Task: estimate the r2SCAN+rVV10 result for the etch step Cl2(g) → Cl (on 1 Ga and 1 N) + Cl (on 1 Ga) (Cl2 breaking its Cl-Cl bond) on bare GaN(10-10) (0.99 nm² cell).
Answer: zero-point correction to the adsorption energy before reaction 0.02 eV and zero-point correction to the reaction energy (from the separated reactants to the product) 0.03 eV

Q: What does HSE give for sulfur replacing oxygen in monoclinic HfO2 in P21/c (O site with Hf coordination number 3 and average bond distance 2.08 Å, supercell moment 0 μB for charge 0, 1 μB for charge -1) (remark: the host also self-traps holes; such values missed their lab check)?
A: The emission width at 0 K (hole capture at charge -1) is 0.50 eV.

Q: What does RPBE on r2SCAN geometries give for substitutional tungsten on an tantalum site in a-Ru37Ta37N26 (averaged over sites) (remark: not checked against measurements; a learned potential made the glass; only 2 sites gave a value; sites were chosen for an easy hop of the host's atom)?
A: The barrier to hop into a neighbouring Ta vacancy is 1.67 eV.

Task: estimate the ωB97M-V/SMD//B3LYP-D4 result for the aqueous cleavage of the Si-N bond of Si(OH)3-NHSiH3 (a cluster model of silicon nitride) by H2O2 (keeping its O-O bond) (3 further explicit waters, etchant at 1 mol/L, associative path) (remark: this method missed its lab check; ωB97M-V's Si-N barriers are far below those from measured etch rates).
Answer: Gibbs energy barrier at 25 °C (largest rise from the reactants or any minimum reached first) 90.4 kJ/mol, log10 of the Eyring rate per bond in s⁻¹ (25 °C, 1 mol/L of etchant) -3.0 and log10 of the second-order Eyring rate constant per bond in L mol⁻¹ s⁻¹ (25 °C, dilute limit) -3.0

Task: estimate the r²SCAN result for a Zn atom (neighbours O at 1.90, 1.92 and 2.11 Å; nearest metal Zn at 2.74 Å; 1.64 Å from the defect) with the most spin in its sphere at an O vacancy (charge +1; the missing O was bonded to 1 Ga and 3 Zn; nearest metals Zn at 1.6 Å, Zn at 1.9 Å, Zn at 2.2 Å, Ga at 3.2 Å and Zn at 3.2 Å) in amorphous Ga-Zn oxide (Ga:Zn = 1:2) (remark: a learned potential made the glass; this form is never the stable one in HSE06).
Answer: net s spin on the atom (in its PAW sphere) 0.052 electrons, net p spin on the atom (in its PAW sphere) 0.051 electrons and net d spin on the atom (in its PAW sphere) 0.009 electrons

Task: estimate the GGA-PBEsol result for the defect-pyrochlore polymorph of PbHfO3 (fully relaxed) (remark: not checked against measurements; the defect-pyrochlore cell's phonons weren't tested).
Answer: energy relative to the perovskite phase 590.0 meV per formula unit

Task: estimate the r²SCAN result for the D022 Al3Ti(112) / 7.3 F atoms per nm² / D022 Al3Ti(112) junction (stack order from bottom to top, close-packed directions parallel, twin-related electrodes) (remark: an idealized interface; a lower structure may exist).
Answer: shortest F-Al distance 1.77 Å and shortest F-Ti distance 2.05 Å

Task: estimate the r2SCAN on r2SCAN+rVV10 geometries result for a freestanding (001)-oriented Hf0.5Zr0.5O2 thin film 6 cation layers thick, cut from the ferroelectric orthorhombic Pca2_1 phase (polar c axis, alternating Hf and Zr planes, 1 NH3 adsorbed on each surface per 26 Å² cell, surfaces labeled by the as-cut polarization) (remark: not checked against measurements; the film left that phase as it relaxed, and what it became depends on the search; rough, as the bare film leaves this phase).
Answer: energy change from the bare film (per NH3 taken up, negative if favorable) -1.093 eV